At the r2SCAN level, an In atom (neighbours O at 2.07, 2.08, 2.09 and 2.13 Å; nearest metal Zn at 3.22 Å; 2.43 Å from the defect) at an O vacancy (charge +2; the missing O was bonded to 3 In; nearest metals In at 2.4 Å, In at 2.5 Å, Zn at 2.8 Å, In at 3.2 Å and In at 3.4 Å) in indium zinc oxide (amorphous, 2 In per 1 Zn) (remark: not checked against measurements; a learned potential made the glass; without the cell's charged background, about 0.2 eV higher per unit of positive charge; with the core hole its sign may differ) shows an initial-state In 1s binding-energy shift (relative to its element's mean in the defect-free film) of 0.48 eV and an initial-state In 1s binding-energy shift (relative to the same atom without the defect) of 0.52 eV.

At the r2SCAN level, an In atom (bonded to 5 O and 1 H; to 6 O without the defect; 2.28 Å from the defect) at interstitial H (charge -1; as H on metal; nearest metals Zn at 1.8 Å, In at 1.9 Å, In at 2.3 Å, Zn at 2.8 Å and Zn at 3.2 Å) in amorphous In-Zn oxide (In:Zn = 1:2) (remark: not checked against measurements; a learned potential made the glass; usually not the lowest form at this charge; includes a lasting rearrangement of the glass; without the cell's charged background, about 0.2 eV higher per unit of positive charge; with the core hole its sign may differ) shows an initial-state In 1s binding-energy shift (relative to its element's mean in the defect-free film) of -0.16 eV and an initial-state In 1s binding-energy shift (relative to the same atom without the defect) of 0.19 eV.

At the r2SCAN level, an In atom (bonded to 6 O; 3.46 Å from the defect) at an O vacancy (charge +2; the missing O was bonded to 4 In; nearest metals In at 2.1 Å, In at 2.1 Å, In at 2.6 Å, In at 3.0 Å and In at 3.5 Å) in amorphous In2O3 (remark: not checked against measurements; a learned potential made the glass; without the cell's charged background, about 0.2 eV higher per unit of positive charge; with the core hole its sign may differ) shows an initial-state In 1s binding-energy shift (relative to its element's mean in the defect-free film) of 0.04 eV and an initial-state In 1s binding-energy shift (relative to the same atom without the defect) of 0.19 eV.

At the r2SCAN level, an In atom (bonded to 6 O; 3.28 Å from the defect) at interstitial H (charge +1; as a hydroxyl; nearest metals Zn at 2.3 Å, Zn at 2.3 Å, In at 2.5 Å, In at 2.6 Å and In at 2.7 Å) in indium zinc oxide (amorphous, 5 In per 1 Zn) (remark: not checked against measurements; a learned potential made the glass; without the cell's charged background, about 0.2 eV higher per unit of positive charge; with the core hole its sign may differ) shows an initial-state In 1s binding-energy shift (relative to its element's mean in the defect-free film) of 0.05 eV and an initial-state In 1s binding-energy shift (relative to the same atom without the defect) of 0.06 eV.

At the r2SCAN level, an In atom (bonded to 5 O; 3.60 Å from the defect) at interstitial H (charge +1; as a hydroxyl; nearest metals Ga at 2.5 Å, Ga at 2.5 Å, Ga at 3.3 Å, Zn at 3.4 Å and Ga at 3.5 Å) in amorphous In-Ga-Zn oxide (In:Ga:Zn = 1:3:2) (remark: not checked against measurements; a learned potential made the glass; without the cell's charged background, about 0.2 eV higher per unit of positive charge; with the core hole its sign may differ) shows an initial-state In 1s binding-energy shift (relative to its element's mean in the defect-free film) of 0.55 eV and an initial-state In 1s binding-energy shift (relative to the same atom without the defect) of 0.11 eV.

At the r2SCAN level, an In atom (bonded to 5 O; to 6 O without the defect; 2.34 Å from the defect) at an O vacancy (charge +2; the missing O was bonded to 3 In; nearest metals In at 2.2 Å, In at 2.3 Å, In at 2.5 Å, In at 3.4 Å and In at 3.4 Å) in amorphous In-Ga oxide (In:Ga = 2:1) (remark: not checked against measurements; a learned potential made the glass; without the cell's charged background, about 0.2 eV higher per unit of positive charge; with the core hole its sign may differ) shows an initial-state In 1s binding-energy shift (relative to its element's mean in the defect-free film) of 0.40 eV and an initial-state In 1s binding-energy shift (relative to the same atom without the defect) of 0.36 eV.

At the r2SCAN level, an In atom (neighbours O at 2.04, 2.05, 2.09, 2.10 and 2.45 Å; nearest metal Ga at 2.92 Å; 2.27 Å from the defect) at an O vacancy (charge +2; the missing O was bonded to 2 In and 1 Ga; nearest metals Ga at 1.7 Å, In at 2.1 Å, In at 2.3 Å, In at 3.2 Å and Ga at 3.3 Å) in amorphous In-Ga-Zn oxide (In:Ga:Zn = 3:1:1) (remark: not checked against measurements; a learned potential made the glass; without the cell's charged background, about 0.2 eV higher per unit of positive charge; with the core hole its sign may differ) shows an initial-state In 1s binding-energy shift (relative to its element's mean in the defect-free film) of 0.33 eV and an initial-state In 1s binding-energy shift (relative to the same atom without the defect) of 0.62 eV.

According to r2SCAN, an In atom (bonded to 6 O; 3.90 Å from the defect) at an O vacancy holding one H (charge +1; as H on metal; the missing O was bonded to 4 In; nearest metals In at 1.9 Å, In at 2.3 Å, In at 2.6 Å, In at 2.8 Å and In at 3.3 Å) in amorphous In-Ga oxide (In:Ga = 3:1) (remark: not checked against measurements; a learned potential made the glass; without the cell's charged background, about 0.2 eV higher per unit of positive charge; with the core hole its sign may differ) has an initial-state In 1s binding-energy shift (relative to its element's mean in the defect-free film) of 0.34 eV and an initial-state In 1s binding-energy shift (relative to the same atom without the defect) of 0.10 eV.

According to r2SCAN, an In atom (bonded to 5 O; to 6 O without the defect; 2.58 Å from the defect) at an O vacancy with two H 2.1 and 4.1 Å away (charge +2; as one H on metal and a hydroxyl; the missing O was bonded to 1 In and 2 Ga; the metals nearest to the vacant site are Ga at 2.4 Å, In at 2.5 Å, Ga at 2.6 Å, In at 3.2 Å and In at 3.3 Å) in amorphous In-Ga-Zn-O (In:Ga:Zn = 3:2:1) (remark: not checked against measurements; a learned potential made the glass; without the cell's charged background, about 0.2 eV higher per unit of positive charge; with the core hole its sign may differ) has an initial-state In 1s binding-energy shift (relative to its element's mean in the defect-free film) of 0.43 eV and an initial-state In 1s binding-energy shift (relative to the same atom without the defect) of 0.10 eV.

According to r2SCAN, an In atom (bonded to 4 O; to 5 O without the defect; 2.54 Å from the defect) at an O vacancy (charge 0; the missing O was bonded to 2 In and 2 Zn; nearest metals In at 1.2 Å, Zn at 2.0 Å, In at 2.5 Å, Zn at 2.7 Å and Zn at 3.6 Å) in amorphous In-Zn oxide (In:Zn = 1:5) (remark: not checked against measurements; a learned potential made the glass; with the core hole its sign may differ) has an initial-state In 1s binding-energy shift (relative to its element's mean in the defect-free film) of 0.46 eV and an initial-state In 1s binding-energy shift (relative to the same atom without the defect) of 0.26 eV.

At the r2SCAN level, an In atom (with a share of the trapped electrons; neighbours O at 2.13, 2.14, 2.15 and 2.45 Å; nearest metal Zn at 2.76 Å; 1.9 Å from the defect) at an O vacancy (charge 0; the missing O was bonded to 1 In and 2 Zn; nearest metals Zn at 1.4 Å, Zn at 1.7 Å, In at 1.9 Å, Zn at 3.4 Å and Zn at 3.5 Å) in indium zinc oxide (amorphous, 1 In per 1 Zn) (remark: not checked against measurements; a learned potential made the glass; with the core hole its sign may differ) shows an initial-state In 1s binding-energy shift (relative to its element's mean in the defect-free film) of 0.55 eV and an initial-state In 1s binding-energy shift (relative to the same atom without the defect) of 0.57 eV.

At the r2SCAN level, an In atom (bonded to 5 O; 3.96 Å from the defect) at interstitial H (charge -1; as H on metal; nearest metals In at 1.8 Å, Ga at 2.9 Å, Ga at 3.0 Å, Ga at 3.2 Å and Ga at 3.3 Å) in amorphous In-Ga oxide (In:Ga = 1:1) (remark: not checked against measurements; a learned potential made the glass; usually not the lowest form at this charge; without the cell's charged background, about 0.2 eV higher per unit of positive charge; with the core hole its sign may differ) shows an initial-state In 1s binding-energy shift (relative to its element's mean in the defect-free film) of -0.06 eV and an initial-state In 1s binding-energy shift (relative to the same atom without the defect) of 0.01 eV.